DFT results

formula, symmetry, system, theory, remark, result
isolated Ta adatom on Cu(110) under 3% biaxial compressive strain, -, -, r2SCAN+rVV10, "not checked against measurements; the adatom is metastable, as it's lower once it enters or rearranges the surface; the adatom is partly embedded, or the surface buckles under it", "surface migration energy by the hopping mechanism, easiest direction 0.384 eV; hopping diffusion barrier along the second easiest direction 2.561 eV; adatom–surface atom exchange barrier, E_ex 0.174 eV"
substitutional Zn on an Al site near the amorphous Al2O3/amorphous In3GaZn2O8 interface, -, "1.2 Å deep in the a-Al2O3 layer measured from interface 2, bonded to 4 O", HSE06 hybrid DFT, one site in one model; shallow levels aren't counted, equilibrium charge state for E_F = E_VBM of a-In3GaZn2O8 1 e; stable charge state at the CBM of amorphous In3GaZn2O8 -1 e
H2O2 adsorbed on the Co(0001) surface, -, -, detailed balance with unit sticking on rev-vdW-DF2, "this method missed its lab check on binding energies; some starts fell apart, so it may be short-lived", log10(k_des/s⁻¹) at 200 °C 9.7; log10(k_des/s⁻¹) at 300 °C 10.6; log10(k_des/s⁻¹) at 400 °C 11.2
zincblende Si0.5Ge0.5, -, "antimony-on-silicon substitution neighboring a silicon-site vacancy, alloy with ordered site occupancy, spin-only moment 0 μ_B at charge state +1, 1 μ_B at charge state 0", DD-r2SCAN, "the same atoms are lower as another defect; the spin is unsure; such barriers missed their lab check, and real ones can be far lower", "Marcus barrier for electron capture in charge state +1 1.62 eV; classical activation energy for hole capture at charge 0, from the CC diagram 0.10 eV; Marcus barrier height for hole trapping at the defect with charge 0 0.04 eV"
"(Al, F) co-substituted perovskite BaZrO3 (1 Al on Zr sites and 1 F on O sites per 8 formula units)", -, "most favorable arrangement found, P4 symmetry, no external stress", r2SCAN+rVV10, not checked against measurements; its symmetry isn't settled, fractional contribution of oxygen to the valence band edge 0.99; Zr weight at the conduction band minimum (CBM) 0.89; Ba weight at the conduction band minimum (CBM) 0.06; O weight at the conduction band minimum (CBM) 0.05
bare β-Si3N4(0001), -, "O atom (bonded to C; O-C 1.14 Å; one of 3 alike) of intact adsorbed Mo(CO)6, coverage 0.67 per nm²", PBEsol ΔSCF on r2SCAN+rVV10 geometries, "its lab check passed, but had no case like this; the surface is metastable, as it has a lower form; at best metastable, as a reacted form is lower", "O 1s binding energy (referenced to the vacuum level of the adsorbate-free surface, calibrated to one measured line) 538.83 eV"
amorphous In2O3 (a-In2O3), -, "O atom (neighbours In at 2.04 Å (which has 4 O), In at 2.07 Å (5 O), In at 2.13 Å (5 O); 2.83 Å from the defect) at an O vacancy (charge +2; the missing O was bonded to 3 In; nearest metals In at 2.3 Å, In at 2.4 Å, In at 3.3 Å, In at 3.4 Å and In at 4.0 Å), broadened by 1 eV, energy scale aligned to the experimental peak of ZnO", r2SCAN with a full core hole, not checked against measurements; a learned potential made the glass; includes a lasting rearrangement of the glass, O K-edge absorption intensity at the top of peak 1 of 3 (as a cross section) 1.25 Mb; absolute height of the 2nd of 3 peaks in the oxygen K-edge absorption spectrum 0.63 Mb; O K-edge XANES peak cross-section (peak 3 of 3) 0.50 Mb
oxygen vacancy (V_O) in amorphous indium tin oxide with In:Sn = 5:1, -, "E_F at the CBM, referenced to ½O2", HSE06 hybrid DFT, "a learned potential made the glass; not checked against measurements; some of its traps are shallow in r2SCAN, and may ionise in a larger cell; at some sites another trap is over 1 eV lower", "standard deviation of the formation energy over sites, charge state 0 0.79 eV"
4H-carborundum, P63mc, "magnesium-on-silicon substitution neighboring a magnesium-on-silicon substitution, hk configuration on the Si sublattice, M = 5 μB (q = +1) and 4 μB (q = 0), metastable geometry in the 0 charge state", HISS, the spin is unsure; such values missed their lab check, "lattice relaxation energy in charge state +1, starting from the relaxed structure of charge state 0 0.36 eV; mean number of phonons emitted (Huang–Rhys factor) on relaxing in charge state +1 from the charge 0 geometry 5.2; effective phonon energy ħΩ in charge state +1, along the +1/0 configuration coordinate 61 meV; lattice relaxation energy in charge state 0, starting from the relaxed structure of charge state +1 0.42 eV; mean number of phonons emitted (Huang–Rhys factor) on relaxing in charge state 0 from the charge +1 geometry 5.7; effective phonon energy ħΩ in charge state 0, along the +1/0 configuration coordinate 67 meV"
bixbyite yttrium sesquioxide, -, "fluorine-on-oxygen substitution neighboring a fluorine-on-oxygen substitution, charge +1, spin 1/2, about C1 symmetry, nucleus: Y with 4 O at 2.19 to 2.30 Å and 2 F at 2.32 to 2.42 Å, with the most spin", r2SCAN on HSE06 geometries, "hardly checked against measurements for such a metal; this charge is never the stable one; the orbital term is left out, and may be large; the isotropic part lacks core polarization", isotropic HFCC of ⁸⁹Y -43.3 MHz; anisotropic ⁸⁹Y hyperfine parameter b (A∥ = a + 2b) -4.59 MHz
the reaction CH3OH* → CH2OH* + H* on Ir(111) precovered with 3.9 CO per nm², -, 1.03 nm² cell, r2SCAN+rVV10//rev-vdW-DF2, the same calculation in rev-vdW-DF2 missed its lab check on clean surfaces' barriers; any barrier to entering the layer is left out, saddle-point energy with respect to the gaseous reactant 0.03 eV
near-interface O vacancy in the La-doped HfO2/SiO2/Si(001) gate stack, -, "1.0 Å into the amorphous HfO2 from interface 2, the first interface of SiO2 with HfO2, total charge 0, reaction: the O vacancy + H2 → 2 H on its cations", r2SCAN meta-GGA, one path at one site in one model; only H's modes are counted; not checked against measurements, "zero-point vibrational energy (ZPVE) correction to the forward barrier height, with H -0.091 eV; forward-barrier shift from zero-point motion with deuterium -0.064 eV; zero-point energy correction to the reverse barrier for hydrogen -0.105 eV; ZPE(transition state) − ZPE(final state) for deuterium -0.074 eV; ZPE correction to the reaction energy (H) 0.014 eV; zero-point energy correction to the reaction energy, with deuterium 0.010 eV"